SCAN gives VTi3Si8 (Pmm2) (on the lattice of HfTi3Si8) a density of states within about 0.4 eV of the Fermi level of 0.362 states/eV per atom.

r2SCAN+D3(BJ) gives Na2Ga2Se3Te (P3m1) (on the lattice of In2Ga2Se3Te) a density of states within about 0.4 eV of the Fermi level of 0.585 states/eV per atom.